First-principles data

- tetragonal BaTiO3(001) thin film (space group P4mm) with platinum (001) top and bottom electrodes shorted together, 17 cation planes thick, ending in BaO, fcc Pt strained to fit the film, abrupt single-domain model, with Pb in place of all the outermost cations at its top interface, polarized away from the top interface: LDA on r²SCAN+rVV10 geometries (remark: not checked against measurements) change in electron barrier height at the top interface relative to the stoichiometric interface 0.21 eV
- orthorhombic (Pca2_1) Hf0.5Zr0.5O2(001) ferroelectric capacitor with Mo(110) electrodes at zero bias, 8 cation planes thick, ordered alloy, bcc Mo strained to fit the film, abrupt single-domain model, polarization counted from cubic fluorite, with Mo in place of all the outermost cations and 1 O added for each outermost cation at its top interface, polarized away from the top interface: r²SCAN+rVV10 (remark: not checked against measurements; sensitive to spin; the film became distorted at an interface) change in electron barrier height at the top interface relative to the stoichiometric interface 1.16 eV